Calculations on Lu4N3 (space group Pm-3m) with DFT (r2SCAN) yield a net magnetization of 0.00 Bohr magnetons per atom.